First-principles data

orthorhombic Fe3CoPtNi3 (Fmmm), Cu_Ni (site 1 of 3), 16.7% Cu doping by DFT (LDA) => density of states within about 0.4 eV of the Fermi level 1.085 states/eV per atom, spin polarisation near the Fermi level -27.85 %, largest spin moment on one atom 2.587 μB
(110)-oriented cubic LaScAgGa surface (F-43m), thickness t = 7.6 Å by DFT-HSE06 => work function 3.36 eV
(010)-oriented monoclinic La2Fe2Al2C surface (C2/m), thickness t = 4.2 Å by BEEF-vdW => density of states within about 0.2 eV of the Fermi level 0.796 states/eV per atom
Ga2S2Te, 2D slab by DFT-r2SCAN => work function 5.48 eV
monoclinic La2Ir2RuNi (C2/m) by DFT-r2SCAN => density 12.45 g/cm³, mean distance to the nearest neighbour 2.788 Å, lattice constant a 9.045 Å, lattice constant b 5.485 Å, lattice constant c 5.328 Å, β of the conventional cell 124.0 °
(010)-oriented monoclinic HgN2 surface (C2/m), thickness t = 8.7 Å by DFT-HSE06 => calculated smallest direct gap 2.382 eV
tetragonal TaMoN (P4/nmm), Se_N, 25% Se doping by DFT-HSE06 => density of states within about 0.4 eV of the Fermi level 0.189 states/eV per atom
(001)-oriented orthorhombic TiNi2Cu surface (Pmmn), thickness t = 13.1 Å by DFT (LDA) (remark: doubtful: it includes the strain energy of another functional's geometry) => surface energy 2.41 J/m²
Heusler ScPd2In by DFT-r2SCAN => lattice constant a 6.531 Å, density 8.885 g/cm³, mean distance to the nearest neighbour 2.828 Å, shortest distance between two atoms 2.828 Å
orthorhombic SnSi5 (Cmc21), Ga_Si (site 2 of 5), substitution level 1/30 by HISS => density of states within about 0.4 eV of the Fermi level 0.059 states/eV per atom
rhombohedral Cd6S4SeTe (R3), In_Cd (next to 3 S and 1 Se), substitution level 1/12 by rMS-RPBEl (remark: doubtful: the moment doesn't fit the electron count, so bands are partly filled on this k-mesh) => net spin moment of the cell 0.780 μB, largest spin moment on one atom 0.222 μB
NbPo2H (R3m), sheet, 3 layers by r2SCAN+rVV10+SOC => calculated smallest direct gap 0.971 eV
tetragonal Y5Ru4Ga (P4/mmm), neutral V_Y (13-fold site), supercell size: 40 atoms by r2SCAN+SOC => density of states within about 0.4 eV of the Fermi level 0.678 states/eV per atom
cubic Ba2Ir3O9 (I23), Ru_Ir, substitution level 1/6 by r2SCAN+D3(BJ) => density of states within about 0.4 eV of the Fermi level 0.521 states/eV per atom
orthorhombic Sc3GeN (Cmcm) by r2SCAN+SOC => density of states within about 0.4 eV of the Fermi level 0.622 states/eV per atom
orthorhombic LaCu10In (Pmmm) by DFT-HSE06 => density of states within about 0.4 eV of the Fermi level 0.315 states/eV per atom